Simulation summary

Crystal, Case, Method, Remark, "log10 of the net rate per site in s⁻¹ at 150 °C, ignoring competing reactions", "log10 of the net rate per site in s⁻¹ at 250 °C, ignoring competing reactions", "log10 of the net rate per site in s⁻¹ at 350 °C, ignoring competing reactions", "log10 of the net rate per site in s⁻¹ at 450 °C, ignoring competing reactions"
methylated a-SiO2 (SiOCH model) with 2.8 Si-CH3 and 1.4 OH per nm², "reaction O-H* + MoCp2H2 → O-MoH2(C5H5)* + CpH (MoCp2H2 = bis(cyclopentadienyl)dihydridomolybdenum), 1.45 nm² slab cell, gas phase at 10 Pa", transition-state theory on optB88-vdW//r2SCAN+rVV10, r2SCAN+rVV10 missed its lab check on sticking probabilities; one patch of a glass that a learned potential made; the slab may have a lower form, -9.6, -8.1, -7.1, -6.3